{"formula": "bare W(110) versus amorphous Si3N4 with 4.3 NH2 and 4.3 NH per nm²", "case": "initial uptake of Mo(CO)6 after the inhibitor trimethoxy(propyl)silane (100 Pa; a layer with a one-molecule gap in each cell wherever it stays), gas-phase precursor at a pressure of 10 Pa", "xc": "transition-state theory on r2SCAN+rVV10 (no better than guessing on published processes)", "remark": "this method missed its lab check on sticking probabilities; first steps on ideal surfaces, not a film's selectivity; one patch of a glass that a learned potential made; the slab has a lower form; this approach missed its lab check on selectivity", "lg of the substrate-to-substrate uptake rate ratio, W(110) divided by Si3N4, T = 150 °C": 11.8}
{"formula": "monoclinic HfO2", "sg": "P21/c", "case": "interstitial Ru, net spin 2 μB at charge +4 and 1 μB at charge +3", "xc": "HSE06", "remark": "an unsure charge correction; the host also self-traps holes; such barriers missed their lab check, and real ones can be far lower", "classical barrier for hole capture at charge state +3 (configuration-coordinate diagram) [eV]": 0.00, "Marcus barrier for valence-band hole capture by the +3 charge state [eV]": 0.00}
{"formula": "the Σ13 (510)[001] symmetric tilt grain boundary in diamond-cubic Si", "xc": "r²SCAN", "remark": "from thin grains and few k-points, so it can be tenths of an eV off; a lower structure may exist", "EHO − E_VBM(bulk) [eV]": -0.27, "lowest unoccupied level relative to the bulk conduction band minimum [eV]": 0.01}
{"formula": "one Ag atom on free-standing pristine monolayer 1H-MoS2, at 2% biaxial tension", "xc": "RPBE on r2SCAN+rVV10 geometries", "remark": "the same calculation in r2SCAN+rVV10 missed its lab check", "binding strength at the deepest site, measured from the isolated atom (positive if bound) [eV]": -0.07, "transition-state energy for penetration relative to the free atom [eV]": 5.27}
{"formula": "rutile-type TiO2", "case": "(100) film at +1% biaxial strain, space group Pnnm", "xc": "LDA", "remark": "not checked against measurements", "strain energy E_strain relative to the zero-stress cell [meV per formula unit]": 6.3, "mean in-plane stress (positive for tension) [GPa]": 3.3}
{"formula": "amorphous SiO2 surface with 4.1 OH groups per nm²", "case": "band of the symmetric Si-O stretch of O bonded to C and Si (mixed with the skeletal bend at Si bonded to C and three O; one mode per cell) at the reacting site after the step O-H* + SiPh(OMe)3 → O-SiPh(OMe)2* + MeOH, cell covering 1.5 square nanometres", "xc": "PBEsol", "remark": "one small patch, and a learned potential made the glass; the product may have lower forms", "average length of the stretching bonds [Å]": 1.660}
{"formula": "the gas-phase oxidative addition RhCp(CO) + CH3CH2I → Rh(C2H5)CpI(CO)", "xc": "PW6B95-D3(BJ)//ωB97X-D3(BJ)", "remark": "the same calculation in ωB97M-V missed its lab check on transition metals' reaction enthalpies", "ΔrH(298 K) [kJ/mol]": -186.6}
{"formula": "pristine Cu(111)", "case": "reaction thiophene → C4H4S* (with its ring open), 0.88 nm² periodic slab, gas held at 10 Pa", "xc": "transition-state theory on optB88-vdW//r2SCAN+rVV10", "remark": "r2SCAN+rVV10 missed its lab check on sticking probabilities", "kB T² d ln k/dT for the reaction from the adsorbed state at 250 °C [eV]": 0.91, "log k (base 10, k in s⁻¹) for the surface reaction from the adsorbed state at 250 °C": 2.9, "decadic logarithm of the reverse reaction rate constant, k in s⁻¹, at 250 °C": 7.8, "log10 of the site-normalised forward rate (s⁻¹) at 250 °C, reverse step neglected": -3.3}
{"formula": "an isolated pair of neutral H and Nb atoms", "case": "lowest electronic state found, relative to the separate atoms", "xc": "scalar-relativistic CCSD(T)", "remark": "not checked against measurements", "interatomic potential at 0.25 Å [eV]": 542.3, "interatomic potential at 0.3 Å [eV]": 375.7, "interatomic potential at 0.35 Å [eV]": 271.7, "interatomic potential at 0.4 Å [eV]": 200.3, "interatomic potential at 0.45 Å [eV]": 148.9, "interatomic potential at 0.5 Å [eV]": 111.4}
{"formula": "gas-phase reaction Si(NEt2)(OMe)3 → Si(NEt2)(OMe)2 + OMe", "xc": "a collision-limit estimate on ωB97M-V//PBE0-D3(BJ)", "remark": "not checked against measurements", "log10 of an upper bound on the high-pressure rate constant in s⁻¹ at 200 °C": -37.2, "log10 of an upper bound on the high-pressure rate constant in s⁻¹ at 300 °C": -27.3, "log10 of an upper bound on the high-pressure rate constant in s⁻¹ at 400 °C": -20.3}
{"formula": "first intermediate in the aqueous oxidation of the In-P bond of In(OH)2(H2O)-PH2 (a cluster model of InP) by H2O2", "case": "3 further explicit waters, etchant at 1 mol/L, multistep oxidation; at this point: with the bond whole and no new group other than water on the metal after the oxidant has split", "xc": "B3LYP-D4/C-PCM", "interatomic distance r(In-P) for the bond to the departing group [Å]": 2.582}
{"formula": "aqueous-phase complexation reaction TaO(OH)3(H2O)2 + C4H4O4 ⇌ Ta(C4H2O4)(OH)3(H2O) + 2 H2O", "case": "ligand, in any protonation state: maleate", "xc": "LC-ωPBE-D3(BJ)/SMD//B3LYP-D4 with no outer waters", "remark": "not checked against measurements, and ωB97M-V/SMD's mean absolute error on binding constants is 8.1 log units", "logarithm of the equilibrium constant (log_10 K) at 25 °C": 7.9}
{"formula": "Dy2O3", "sg": "Ia-3", "case": "point defect Mo_Dy, at the 8a Wyckoff position with 6 O nearest neighbours, average distance 2.28 Å", "xc": "r²SCAN", "remark": "the spin is unsure", "number of unpaired spins in the +3 charge state (4f electrons not counted)": 0.0, "number of unpaired spins in the +2 charge state (4f electrons not counted)": 1, "number of unpaired spins in the +1 charge state (4f electrons not counted)": 2, "number of unpaired spins in the 0 charge state (4f electrons not counted)": 3, "number of unpaired spins in the -1 charge state (4f electrons not counted)": 2}
{"formula": "Al4Ca", "sg": "I4/mmm", "xc": "r2SCAN + Boltzmann transport", "remark": "this method missed its lab check", "phonon-limited electrical resistivity along a at 295 K [μΩ cm]": 18.1, "ρph along the c axis at 295 K [μΩ cm]": 45.8, "average electrical resistivity over crystal directions at 295 K, phonon scattering only [μΩ cm]": 22.7}
{"formula": "reaction H2* → 2 H* on Ru(0001) precovered with 1.9 dmbd per nm²", "case": "1.59 nm² cell, dmbd: 2,3-dimethylbutadiene", "xc": "harmonic transition-state theory on r2SCAN+rVV10//rev-vdW-DF2", "remark": "the same calculation in rev-vdW-DF2 missed its lab check on clean surfaces' barriers", "300 °C reverse rate constant per site at unit coverages, log10(k/s⁻¹)": 6.1, "log10(sr) at 300 °C, with sr the reactive sticking coefficient without blocking by the layer": 0.0}
{"formula": "SiClI(ads) → SiCl(ads) + I(ads) on Si-terminated IrSi(011) (axes b < a < c)", "xc": "rev-vdW-DF2", "remark": "not checked against measurements", "ΔEr (each adsorbed species calculated separately) [eV]": 0.08}
{"formula": "amorphous WO3 with an OH density of 4.1 nm⁻², as a model of native W oxide", "case": "reaction butanal → butanal* (bound by its C and its O), 1.46 nm² periodic slab, gas held at 10 Pa", "xc": "transition-state theory on optB88-vdW//r2SCAN+rVV10", "remark": "r2SCAN+rVV10 missed its lab check on sticking probabilities; a higher saddle may lie on the way; an unconfirmed saddle; from a constrained structure, not a true saddle; one patch of a glass that a learned potential made; the product can fall back, so it assumes a further step that takes 1 s; with estimated vibrations", "lg(r_net / s⁻¹) per site, competing pathways excluded, T = 150 °C": -8.9, "lg(r_net / s⁻¹) per site, competing pathways excluded, T = 250 °C": -9.8, "lg(r_net / s⁻¹) per site, competing pathways excluded, T = 350 °C": -10.6, "lg(r_net / s⁻¹) per site, competing pathways excluded, T = 450 °C": -11.2}
{"formula": "aq. reaction producing H2O + GeHF2(OSiH3) from H2O2 + GeHF2(SiH3)", "case": "undissociated species, c = 1 mol/L, pure H2O as implicit solvent only", "xc": "r2SCAN-D4/SMD//B3LYP-D4", "remark": "checked against only a few measurements", "ΔG of reaction (25 °C) [kJ/mol]": -434.5}
{"formula": "TaSi2", "sg": "P6222", "case": "Ag diffusion via vacancies, replacing silicon, paired with a vacancy on the Si sublattice, rich limits from elemental solids or vacancy formation energy falling to zero, secondary compounds ignored", "xc": "PBEsol on r2SCAN geometries", "remark": "the same calculation in r2SCAN missed its lab check; diffusion in real samples may be far faster", "diffusion activation energy at the equilibrium vacancy concentration under Ta-rich conditions [eV]": 2.31, "diffusion activation energy at the equilibrium vacancy concentration under Si-rich conditions [eV]": 3.18}
{"formula": "Si4O5N2 on Si(001)", "case": "Si dangling bond (backed by three Si, a centre of the Pb family) near the interface, 0.9 Å into the Si from interface 1, total charge 0, reaction: Si• + HF → Si-F + H", "xc": "HISS", "remark": "one path at one site in one model; the released atom ends up bonded, not free; an end point may not be fully relaxed; the path dips below its start; not checked against measurements", "relative energy of the initial state (zero: separated neutral dangling bond and HF gas molecule) [eV]": 0.73}
{"formula": "pristine W(110)", "case": "reaction [C3H7O]* + Hf(NMe2)4 → NMe2* + [C3H7O]Hf(NMe2)3 (Hf(NMe2)4 = tetrakis(dimethylamido)hafnium) at a full inhibitor layer of isopropanol (bound by iPrOH → C3H7O* + ½ H2; 4.0 per nm²), less one molecule per cell,, 1.48 nm² periodic slab, gas held at 10 Pa", "xc": "transition-state theory on r2SCAN+rVV10", "remark": "not checked against measurements; from a constrained structure, not a true saddle; with estimated vibrations", "lg(r_net / s⁻¹) per site, competing pathways excluded, T = 150 °C": -13.4, "lg(r_net / s⁻¹) per site, competing pathways excluded, T = 250 °C": -12.2, "lg(r_net / s⁻¹) per site, competing pathways excluded, T = 350 °C": -11.3}
{"formula": "amorphous InGaZnO4 with a surface OH density of 6.9 nm⁻²", "case": "surface O atom (bonded to H and Ga, and to In of the adsorbate; donating an H bond to O; 1.7 Å below the adsorbate-free surface's top heavy atom) beside the adsorbed product of the step O-In(NMe2)2* + H2O → O-In(NMe2)(OH)* + HNMe2 (earlier: In(NMe2)3 monomer binds at O-H and loses NMe2 as HNMe2), adsorbed at a surface density of 0.86 × 10¹⁴ per cm²", "xc": "r2SCAN on r2SCAN+rVV10 geometries", "remark": "one small patch, and a learned potential made the glass; the surface is metastable, as it has a lower form; the product may have lower forms", "ground-state Bader charge of O [e]": -1.34, "Bader charge on core-ionised O, counting the hole's positive charge [e]": -0.85}
{"formula": "Rh", "sg": "Fm-3m", "case": "Ge on Rh's site at the coherent twin boundary on (111)", "xc": "RPBE on r2SCAN geometries", "remark": "not checked against measurements", "ΔE_seg (site adjacent to the fault plane, nearest position, negative = segregation favored) [eV]": -0.054, "segregation energy at the lowest-energy site near the fault (negative = bound) [eV]": -0.048}
{"formula": "Hf2Pd", "sg": "I4/mmm", "case": "r2SCAN lattice parameters and atomic positions", "xc": "r2SCAN+SOC", "ballistic conductance per unit area across the (001) plane [×10¹⁵ S/m²]": 0.570, "ballistic conductance per unit area across the (100) plane [×10¹⁵ S/m²]": 0.619, "ballistic conductance per unit area across the (110) plane [×10¹⁵ S/m²]": 0.601, "ballistic conductance per unit area across the (101) plane [×10¹⁵ S/m²]": 0.615, "ballistic conductance per unit area across the (111) plane [×10¹⁵ S/m²]": 0.604}
{"formula": "ScAl7N8", "sg": "Cm", "case": "point defect Co_Al, ordered alloy, Wyckoff position 2a, coordinated by 4 N at an average distance of 1.91 Å", "xc": "r²SCAN", "local magnetic moment on the Co atom in charge state -1, within its PAW sphere [μB]": 2.48, "local magnetic moment on the Co atom in charge state -2, within its PAW sphere [μB]": 1.92}
{"formula": "an As dangling bond (backed by one As, one Ga and one In) near the interface of Al2O3 on As-terminated In0.5Ga0.5As(001)", "case": "1.3 Å into the In0.5Ga0.5As from interface 1, the upper As-terminated (001) face of In0.5Ga0.5As against Al2O3, total charge +1, reaction: As-H + H on an anion → bare As + H2", "xc": "r2SCAN + harmonic transition-state theory", "remark": "one path at one site in one model; a lower spin state wasn't relaxed; only H's modes are counted; no tunnelling; not checked against measurements", "hydrogen/deuterium rate ratio of the back reaction at 125 °C": 3.3, "hydrogen/deuterium rate ratio of the back reaction at 400 °C": 2.5}
{"formula": "an O vacancy in amorphous In-Ga-Zn oxide (In:Ga:Zn = 1:2:1)", "xc": "HSE06 (relaxed in HSE06)", "remark": "a learned potential made the glass; not checked against measurements; the RPA puts such levels lower in energy", "standard deviation among samples of the (+2/0) adiabatic transition level, each charge's most stable site [eV]": 0.19}
{"formula": "wet-etch step in which HF and H3O⁺ in water jointly break the Si-N bond of the SiCN cluster model Si(NH2)3-N(CH3)2", "case": "reactants plus 3 explicit H2O, preformed etchant complex conc. 1 M, associative mechanism", "xc": "PBE0-D3(BJ)/SMD//B3LYP-D4", "remark": "this method missed its lab check", "ΔG of the reactant complex vs. separated reactants (25 °C) [kJ/mol]": -61.4, "ΔG‡(TS1) vs. separated reactants (Si–F formation, 25 °C) [kJ/mol]": -44.2, "Gibbs energy of the addition intermediate at 25 °C measured from the isolated reactants [kJ/mol]": -130.6, "ΔG‡(TS2) with respect to the separated reactants for Si–N bond scission at 25 °C [kJ/mol]": -86.3, "G_rel of the product complex (25 °C, reference: infinitely separated reactants) [kJ/mol]": -210.4}
{"formula": "single Ni atom on a freestanding h-BN sheet, one layer thick, with a divacancy", "case": "adatom at its binding site", "xc": "r2SCAN+rVV10", "net atomic charge of Ni from Bader analysis [e]": 0.68, "Hirshfeld spin moment of Ni [μB]": 1.36, "total magnetic moment [μB]": 2, "shortest Ni-N distance [Å]": 1.86, "shortest Ni-B distance [Å]": 2.11}
{"formula": "oxidation by aqueous H2O2 of the Si–Si bond in silicon modeled as a SiH(OH)2–SiH3 cluster", "case": "with 3 extra water molecules treated explicitly, 1 mol L⁻¹ etchant, oxidation via a multistep mechanism", "xc": "ωB97M-V/C-PCM//B3LYP-D4", "remark": "this method missed its lab check", "overall free-energy barrier ΔG‡ (25 °C, largest climb from the reactants or any earlier minimum) [kJ/mol]": 93.9, "log10 k (Eyring, per bond, k in s⁻¹, 25 °C, 1 M etchant)": -3.7}
{"formula": "gas-phase dissociative ionization e⁻ + Ni(MeCp) → Ni⁺ + MeCp + 2 e⁻", "xc": "B2GP-PLYP-D3(BJ)//ωB97X-D3(BJ)", "remark": "not checked against measurements", "reaction threshold energy from thermochemistry at 0 K [eV]": 10.40}
{"formula": "adsorbed CH3CH2OH on Mo(110) with preadsorbed CH2CHCHCH2 at 1.8 per nm²", "case": "1.12 nm² of surface per periodic cell", "xc": "r2SCAN+rVV10//rev-vdW-DF2", "remark": "the same calculation in rev-vdW-DF2 missed its lab check on clean surfaces", "chemisorption or physisorption energy (negative if bound) [eV]": -0.94, "adsorption energy relative to that on the clean surface (positive = destabilized) [eV]": 0.13}